First-principles data

According to r2SCAN+rVV10, a vacuum-separated ZrO2 (001) slab containing 8 cation planes and constructed from the non-centrosymmetric orthorhombic structure (space group Pca2_1) (polar c axis, in-plane lattice parameters relaxed, as-cut surface areas, clean surfaces, faces labeled by the as-cut polarization) (remark: not checked against measurements; the film left that phase as it relaxed, and what it became depends on the search) has an average bond length d_avg of O coordinated to 2 metal atoms at the surface with positive polarization charge of 2.01 Å, an average net atomic charge (Bader) of oxygen with 2 cation neighbors at the polarization's positive face of -1.26 e, an average bond length d_avg of O coordinated to 3 metal atoms at the surface with positive polarization charge of 2.08 Å, an average net atomic charge (Bader) of oxygen with 3 cation neighbors at the polarization's positive face of -1.31 e, an average bond length d_avg of O coordinated to 4 metal atoms at the surface with positive polarization charge of 2.23 Å and an average net atomic charge (Bader) of oxygen with 4 cation neighbors at the polarization's positive face of -1.38 e.

At the r2SCAN+rVV10 level, a free-standing (001) slab of monoclinic (P21/c) HfO2 with 6 cation layers (+1.5% equibiaxial strain, adsorbate-free) (remark: not checked against measurements) shows an average surface M–O_2c bond length of 2.04 Å, a Bader partial charge averaged over surface oxygen atoms bridging 2 cations of -1.28 e, an average surface M–O_3c bond length of 2.04 Å, a Bader partial charge averaged over surface oxygen atoms bridging 3 cations of -1.27 e, an average surface M–O_4c bond length of 2.25 Å and a Bader partial charge averaged over surface oxygen atoms bridging 4 cations of -1.37 e.

According to r2SCAN+rVV10, a slab model of the tetragonal Hf0.5Zr0.5O2 (101) surface (P42/nmc, free-standing, 5 cation layers) (indexing cell: 3.6 × 3.6 × 5.2 Å, cation order: alternating Hf/Zr planes, surface cell: 1×2, adsorbates: none) (remark: not checked against measurements) has an average metal–oxygen bond distance for O bonded to 2 cations on the side with the lower vacuum level of 2.03 Å, an average QTAIM atomic charge of O coordinated to 2 cations at the surface with the lower vacuum level of -1.27 e, an average metal–oxygen bond distance for O bonded to 3 cations on the side with the lower vacuum level of 2.19 Å, an average QTAIM atomic charge of O coordinated to 3 cations at the surface with the lower vacuum level of -1.34 e, an average metal–oxygen bond distance for O bonded to 4 cations on the side with the lower vacuum level of 2.20 Å and an average QTAIM atomic charge of O coordinated to 4 cations at the surface with the lower vacuum level of -1.34 e.